HSE06 on r2SCAN geometries run on a-InGaO (In:Ga = 1:5), Ga atom (neighbours O at 1.85, 1.89 and 1.93 Å; H at 1.55 Å; nearest metal Ga at 3.06 Å; 1.55 Å from the defect) at interstitial H (charge -1; as H on metal; nearest metals Ga at 1.6 Å, Ga at 2.9 Å, In at 3.4 Å, In at 3.4 Å and Ga at 3.5 Å) (remark: such values missed their lab check; a learned potential made the glass; usually not the lowest form at this charge; the sign means little, as η is near 1) finished: ⁷¹Ga quadrupolar coupling constant C_Q = -21.8 MHz, η (EFG) = 0.97
HSE06 on r2SCAN geometries run on amorphous In-Ga-Zn oxide (In:Ga:Zn = 1:2:1), Ga atom (bonded to 5 O; to 4 O without the defect; 3.84 Å from the defect) at an O vacancy (charge +2; the missing O was bonded to 1 In, 2 Ga and 1 Zn; nearest metals In at 2.2 Å, Ga at 2.3 Å, Ga at 2.3 Å, Zn at 2.4 Å and Ga at 3.2 Å) (remark: such values missed their lab check; a learned potential made the glass; includes a lasting rearrangement of the glass) finished: ⁷¹Ga quadrupolar coupling constant C_Q = -7.5 MHz
HSE06 on r2SCAN geometries run on amorphous In-Ga-Zn-O (In:Ga:Zn = 4:1:1), Ga atom (bonded to 4 O; 2.97 Å from the defect) at interstitial H (charge -1; as H on metal; nearest metals In at 1.8 Å, Zn at 2.0 Å, In at 2.6 Å, Ga at 3.0 Å and Ga at 3.2 Å) (remark: such values missed their lab check; a learned potential made the glass; usually not the lowest form at this charge) finished: ⁷¹Ga quadrupolar coupling constant C_Q = 14.2 MHz
HSE06 on r2SCAN geometries run on a-InGaO (In:Ga = 1:2), Ga atom (bonded to 4 O; 3.66 Å from the defect) at an O vacancy with one H 3.4 Å away (charge +1; as H on metal; the missing O was bonded to 1 In and 3 Ga; the metals nearest to the vacant site are Ga at 1.8 Å, Ga at 2.0 Å, Ga at 2.2 Å, In at 2.7 Å and Ga at 3.3 Å) (remark: such values missed their lab check; a learned potential made the glass) finished: ⁷¹Ga quadrupolar coupling constant C_Q = 17.4 MHz
r²SCAN run on non-crystalline Ga₂O₃, Ga atom (with a share of the trapped electrons; neighbours O at 1.93, 1.99, 2.00 and 2.01 Å; nearest metal Ga at 2.54 Å; 2.54 Å from the defect) at interstitial H (charge -1; as a hydroxyl; nearest metals Ga at 2.4 Å, Ga at 2.5 Å, Ga at 2.7 Å, Ga at 2.7 Å and Ga at 2.8 Å) (remark: such values missed their lab check; a learned potential made the glass; metals trap two of the electrons) finished: ⁷¹Ga quadrupolar coupling constant C_Q = 21.9 MHz, η (EFG) = 0.67
r²SCAN run on a-InGaO (In:Ga = 1:1), Ga atom (bonded to 5 O; 2.36 Å from the defect) at an O vacancy holding two H (charge +2; as one H on metal and a hydroxyl; the missing O was bonded to 3 Ga; nearest metals Ga at 1.9 Å, Ga at 2.0 Å, Ga at 2.4 Å, In at 3.3 Å and Ga at 3.3 Å) (remark: such values missed their lab check; a learned potential made the glass) finished: ⁷¹Ga quadrupolar coupling constant C_Q = 18.7 MHz, η (EFG) = 0.25
r²SCAN run on amorphous In-Ga-Zn-O (In:Ga:Zn = 1:4:1), Ga atom (bonded to 5 O; 2.66 Å from the defect) at interstitial H (charge -1; as a hydroxyl; nearest metals Ga at 2.4 Å, In at 2.4 Å, Ga at 2.5 Å, Zn at 2.6 Å and Ga at 2.7 Å) (remark: such values missed their lab check; a learned potential made the glass; metals trap two of the electrons, and in HSE06 such forms are almost never as stable as charge +1) finished: ⁷¹Ga quadrupolar coupling constant C_Q = -12.7 MHz, η (EFG) = 0.83
LAK on r2SCAN geometries run on a-GaZnO (Ga:Zn = 5:1), Ga atom (bonded to 5 O; 3.68 Å from the defect) at an O vacancy holding one H (charge +1; as H on metal; the missing O was bonded to 3 Ga and 1 Zn; nearest metals Ga at 1.7 Å, Ga at 2.1 Å, Ga at 2.3 Å, Zn at 2.8 Å and Ga at 3.5 Å) (remark: such values missed their lab check; a learned potential made the glass) finished: ⁷¹Ga quadrupolar coupling constant C_Q = 13.8 MHz
LAK on r2SCAN geometries run on amorphous Ga-Zn oxide (Ga:Zn = 2:1), Ga atom (bonded to 4 O at 1.85 to 1.93 Å), defect-free, quenched sample 4 (remark: such values missed their lab check; a learned potential made the glass) finished: ⁷¹Ga quadrupolar coupling constant C_Q = 13.5 MHz
HSE06 on r2SCAN geometries run on a-GaZnO (Ga:Zn = 1:1), Ga atom (with a share of the trapped electrons; neighbours O at 1.87, 1.93 and 1.98 Å; nearest metal Ga at 2.47 Å; 1.66 Å from the defect) at an O vacancy holding one H (charge -1; as H on metal; the missing O was bonded to 2 Ga and 2 Zn; nearest metals Ga at 1.1 Å, Ga at 1.7 Å, Zn at 2.3 Å, Zn at 2.4 Å and Zn at 3.5 Å) (remark: such values missed their lab check; a learned potential made the glass; metals trap two of the electrons) finished: ⁷¹Ga quadrupolar coupling constant C_Q = -22.4 MHz, η (EFG) = 0.52
HSE06 on r2SCAN geometries run on amorphous In-Ga-Zn-O (In:Ga:Zn = 3:2:1), Ga atom (bonded to 4 O; 3.27 Å from the defect) at an O vacancy with one H 2.8 Å away (charge -1; as H on metal; the missing O was bonded to 4 In; the metals nearest to the vacant site are In at 1.7 Å, In at 2.0 Å, In at 2.2 Å, In at 2.4 Å and Ga at 3.4 Å) (remark: such values missed their lab check; a learned potential made the glass; it may ionize in a larger cell; metals trap two of the electrons, and in HSE06 such forms are almost never as stable as charge +1) finished: ⁷¹Ga quadrupolar coupling constant C_Q = 12.2 MHz
r²SCAN run on amorphous In-Ga-Zn-O (In:Ga:Zn = 1:1:2), Ga atom (bonded to 4 O and 1 H; to 4 O without the defect; 1.72 Å from the defect) at an O vacancy holding one H (charge -1; as H on metal; the missing O was bonded to 1 In, 1 Ga and 2 Zn; nearest metals In at 1.7 Å, Zn at 2.1 Å, Zn at 2.2 Å, Ga at 2.6 Å and Ga at 3.5 Å) (remark: such values missed their lab check; a learned potential made the glass; metals trap two of the electrons, and in HSE06 such forms are almost never as stable as charge +1) finished: ⁷¹Ga quadrupolar coupling constant C_Q = -16.3 MHz, η (EFG) = 0.88